Simulation summary

Ni7ZnSb2As2 [I4/mmm], 121Sb Mössbauer spectrum by DFT (r2SCAN) => isomer shift against InSb (Sb) -0.55 mm/s, quadrupole coupling (Sb) -1.75 mm/s, field gradient Vzz (Sb) 3.99 ×10²¹ V/m², field gradient's asymmetry (Sb) 0.00
Ti10Sn3Sb3 [P-62m], 121Sb Mössbauer spectrum by DFT (r2SCAN) => isomer shift against InSb (Sb) 2.08 mm/s, quadrupole coupling (Sb) 5.58 mm/s, field gradient Vzz (Sb) -12.7 ×10²¹ V/m², field gradient's asymmetry (Sb) 0.48
ZrSrSb [P4/nmm], 121Sb Mössbauer spectrum by r²SCAN+rVV10 => isomer shift against InSb (Sb) 1.88 mm/s, quadrupole coupling (Sb) -1.81 mm/s, field gradient Vzz (Sb) 4.13 ×10²¹ V/m², field gradient's asymmetry (Sb) 0.00
ScYSb [P4/nmm], 121Sb Mössbauer spectrum by DFT (r2SCAN) => isomer shift against InSb (Sb) 2.02 mm/s, quadrupole coupling (Sb) -1.33 mm/s, field gradient Vzz (Sb) 3.03 ×10²¹ V/m², field gradient's asymmetry (Sb) 0.00
PaNa2Sb2Se6 [C2/m], 121Sb Mössbauer spectrum by r²SCAN+rVV10 => isomer shift against InSb (Sb) -8.24 mm/s, quadrupole coupling (Sb) -1.59 mm/s, field gradient Vzz (Sb) 3.63 ×10²¹ V/m², field gradient's asymmetry (Sb) 0.67
MnSbSe [P2_1/c], 121Sb Mössbauer spectrum by DFT (r2SCAN) => isomer shift against InSb (Sb) -2.03 mm/s, quadrupole coupling (Sb) -20.31 mm/s, field gradient Vzz (Sb) 46.3 ×10²¹ V/m², field gradient's asymmetry (Sb) 0.22
Nb3Sb(PO4)6 [Pc], 121Sb Mössbauer spectrum by DFT (r2SCAN) => isomer shift against InSb (Sb) -12.67 mm/s, quadrupole coupling (Sb) 1.56 mm/s, field gradient Vzz (Sb) -3.56 ×10²¹ V/m², field gradient's asymmetry (Sb) 0.53
SnY4CSb [Cmcm], 121Sb Mössbauer spectrum by DFT (r2SCAN) => isomer shift against InSb (Sb) 1.69 mm/s, quadrupole coupling (Sb) 3.57 mm/s, field gradient Vzz (Sb) -8.15 ×10²¹ V/m², field gradient's asymmetry (Sb) 0.08
Li2SbSe3 [C2/m], 121Sb Mössbauer spectrum by DFT (r2SCAN) => isomer shift against InSb (Sb) -3.98 mm/s, quadrupole coupling (Sb) -0.45 mm/s, field gradient Vzz (Sb) 1.02 ×10²¹ V/m², field gradient's asymmetry (Sb) 0.22
Sc2SbSe [Pmmn], 121Sb Mössbauer spectrum by DFT (r2SCAN) => isomer shift against InSb (Sb) 1.48 mm/s, quadrupole coupling (Sb) -0.77 mm/s, field gradient Vzz (Sb) 1.77 ×10²¹ V/m², field gradient's asymmetry (Sb) 0.56
SnLa2Sb [Cmcm], 121Sb Mössbauer spectrum by r²SCAN+rVV10 => isomer shift against InSb (Sb) 1.05 mm/s, quadrupole coupling (Sb) 1.52 mm/s, field gradient Vzz (Sb) -3.48 ×10²¹ V/m², field gradient's asymmetry (Sb) 0.03
Li2ScSbSe4 [P2/m], 121Sb Mössbauer spectrum by DFT (r2SCAN) => isomer shift against InSb (Sb) -8.25 mm/s, quadrupole coupling (Sb) -0.82 mm/s, field gradient Vzz (Sb) 1.88 ×10²¹ V/m², field gradient's asymmetry (Sb) 0.02
Pd6FeSb [P4/mmm], 121Sb Mössbauer spectrum by DFT (r2SCAN) => isomer shift against InSb (Sb) 0.63 mm/s, quadrupole coupling (Sb) -0.65 mm/s, field gradient Vzz (Sb) 1.48 ×10²¹ V/m², field gradient's asymmetry (Sb) 0.00
YSbO4 [P2_1/c], 121Sb Mössbauer spectrum by DFT (r2SCAN) => isomer shift against InSb (Sb) 8.21 mm/s, quadrupole coupling (Sb) -2.67 mm/s, field gradient Vzz (Sb) 6.09 ×10²¹ V/m², field gradient's asymmetry (Sb) 0.40
Ga2YSb [P4/mmm], 121Sb Mössbauer spectrum by DFT (r2SCAN) => isomer shift against InSb (Sb) -0.66 mm/s, quadrupole coupling (Sb) -5.54 mm/s, field gradient Vzz (Sb) 12.6 ×10²¹ V/m², field gradient's asymmetry (Sb) 0.00
Ru6Zr5Sb [Immm], 121Sb Mössbauer spectrum by DFT (r2SCAN) => isomer shift against InSb (Sb) 3.11 mm/s, quadrupole coupling (Sb) -1.21 mm/s, field gradient Vzz (Sb) 2.75 ×10²¹ V/m², field gradient's asymmetry (Sb) 0.34
Mo5Sb4 [I4/m], 121Sb Mössbauer spectrum by DFT (r2SCAN) => isomer shift against InSb (Sb) 0.83 mm/s, quadrupole coupling (Sb) 8.47 mm/s, field gradient Vzz (Sb) -19.3 ×10²¹ V/m², field gradient's asymmetry (Sb) 0.35
Pt9InSb2 [P4/mmm], 121Sb Mössbauer spectrum by DFT (r2SCAN) => isomer shift against InSb (Sb) 0.86 mm/s, quadrupole coupling (Sb) -0.40 mm/s, field gradient Vzz (Sb) 0.91 ×10²¹ V/m², field gradient's asymmetry (Sb) 0.00
Pd2CaSb2 [I4/mmm], 121Sb Mössbauer spectrum by DFT (r2SCAN) => isomer shift against InSb (Sb) 0.95 mm/s, quadrupole coupling (Sb) -7.34 mm/s, field gradient Vzz (Sb) 16.7 ×10²¹ V/m², field gradient's asymmetry (Sb) 0.00
Cu2Ba2SbAs [P-6m2], 121Sb Mössbauer spectrum by r²SCAN+rVV10 => isomer shift against InSb (Sb) 1.80 mm/s, quadrupole coupling (Sb) 2.43 mm/s, field gradient Vzz (Sb) -5.54 ×10²¹ V/m², field gradient's asymmetry (Sb) 0.00
AlSbO4 [I4_1md], 121Sb Mössbauer spectrum by DFT (r2SCAN) => isomer shift against InSb (Sb) 8.54 mm/s, quadrupole coupling (Sb) 2.60 mm/s, field gradient Vzz (Sb) -5.92 ×10²¹ V/m², field gradient's asymmetry (Sb) 0.84
K5SbO5 [C2], 121Sb Mössbauer spectrum by DFT (r2SCAN) => isomer shift against InSb (Sb) 6.46 mm/s, quadrupole coupling (Sb) -2.53 mm/s, field gradient Vzz (Sb) 5.77 ×10²¹ V/m², field gradient's asymmetry (Sb) 0.69
SbOF [Pnma], 121Sb Mössbauer spectrum by r²SCAN+rVV10 => isomer shift against InSb (Sb) -6.57 mm/s, quadrupole coupling (Sb) 17.41 mm/s, field gradient Vzz (Sb) -39.7 ×10²¹ V/m², field gradient's asymmetry (Sb) 0.30
La6Sb2As3Se [C2/m], 121Sb Mössbauer spectrum by r²SCAN+rVV10 => isomer shift against InSb (Sb) 1.04 mm/s, quadrupole coupling (Sb) -0.33 mm/s, field gradient Vzz (Sb) 0.75 ×10²¹ V/m², field gradient's asymmetry (Sb) 0.41